Calculated properties

Q: What does r2SCAN give for Y3Mg2RhIr2Zn (Amm2, #38)?
A: The electrons per atom (filled shells, Y 4d) is 2.2, the band centre from the Fermi level (filled shells, Y 4d) is -2.65 eV, the electrons per atom (filled shells, Rh 4d) is 8.8, the band centre from the Fermi level (filled shells, Rh 4d) is -2.33 eV, the electrons per atom (filled shells, Ir 5d) is 8.4 and the band centre from the Fermi level (filled shells, Ir 5d) is -2.49 eV.

Task: estimate the r2SCAN result for V2CoSi (Ama2, #40).
Answer: electrons per atom (filled shells, V 3d) 4.1, band centre from the Fermi level (filled shells, V 3d) -2.17 eV, electrons per atom (filled shells, Co 3d) 7.9, band centre from the Fermi level (filled shells, Co 3d) -2.60 eV, electrons per atom (filled shells, Si 3p) 3.2 and band centre from the Fermi level (filled shells, Si 3p) -4.29 eV

Q: What does r2SCAN give for shandite-type Pd3Tl2S2?
A: The electrons per atom (filled shells, S 3p) is 4.5 and the band centre from the Fermi level (filled shells, S 3p) is -3.65 eV.

Task: estimate the r²SCAN+rVV10 result for C8H10I2 (C2/c).
Answer: electrons per atom (filled shells, C 2p) 3.2, electrons per atom (filled shells, H 1s) 0.7, band centre from the valence band top (filled shells, H 1s) -5.06 eV, electrons per atom (filled shells, I 5p) 5.0 and band centre from the valence band top (filled shells, I 5p) -1.61 eV

Task: estimate the r2SCAN result for Li3Ce2PaS6 (C2/m, #12).
Answer: electrons per atom (filled shells, S 3p) 4.7 and band centre from the Fermi level (filled shells, S 3p) -4.24 eV

Task: estimate the r2SCAN result for ZrSn2O6 (P-31m, #162).
Answer: electrons per atom (filled shells, O 2p) 5.0 and band centre from the valence band top (filled shells, O 2p) -2.08 eV

Q: What does r2SCAN give for Sr2Y2Sn2S (I4/mmm)?
A: The electrons per atom (filled shells, S 3p) is 4.7 and the band centre from the Fermi level (filled shells, S 3p) is -5.25 eV.

Q: What does r²SCAN+rVV10 give for Ba3Sr3As4P2 (P-62m, #189)?
A: The electrons per atom (filled shells, P 3p) is 4.5 and the band centre from the valence band top (filled shells, P 3p) is -1.94 eV.